With GGA-PBEsol, we obtain for BSbO4 (P6_422, no. 181) a formation energy from the elements of -1.50 eV/atom.
Calculations on PtTaSe4 (P2/m, no. 10) with LDA (remark: doubtful: it includes the strain energy of another functional's geometry) yield a formation energy from the elements of -0.46 eV/atom.
Calculations on Sn2Ge5Pb (R3m, no. 160) with GGA-PBEsol yield a formation energy from the elements of 0.15 eV/atom.
With GGA-PBE, we obtain for Nb4Ta3N7 (I4/mmm, no. 139) (I4/mmm atomic arrangement with 19% mixed pairs) a formation energy from the elements of -0.96 eV/atom.
Calculations on Ga2TeSe (P-6m2) (P-6m2 order with 5% unlike pairs) with vdW-DF-C09 (remark: doubtful: it includes the strain energy of another functional's geometry) yield a formation energy from the elements of -0.42 eV/atom.
Calculations on In2Li2RbCs3I12 (R3m, no. 160) with r²SCAN yield a formation energy from the elements of -1.39 eV/atom.
Calculations on Au2ClBr (I41md) with SevenNet-0+D3(BJ) (machine-learned potential) yield a formation energy from the elements of -0.21 eV/atom.
Calculations on In4AuNi7 (P2/m, no. 10) with r2SCAN+rVV10 (remark: doubtful: it includes the strain energy of another functional's geometry) yield a formation energy from the elements of -0.08 eV/atom.
Calculations on Sc7BN8 (Cmmm, no. 65) with GGA-PBE (remark: doubtful: it includes the strain energy of another functional's geometry) yield a formation energy from the elements of -1.45 eV/atom.
With SevenNet-l3i5+D3(BJ) (machine-learned potential), we obtain for Pb2ZrTiO6 (P4mm) a formation energy from the elements of -2.43 eV/atom.
With GGA-PBE, we obtain for loellingite FeAs2 a formation energy from the elements of -0.27 eV/atom. When FeAs2 (Pnnm) is measured, the formation enthalpy is -44 kJ/mol (orthorhombic).
With SCAN, we obtain for Bi2CuAg (Immm, no. 71) (remark: doubtful: it includes the strain energy of another functional's geometry) a formation energy from the elements of 0.23 eV/atom.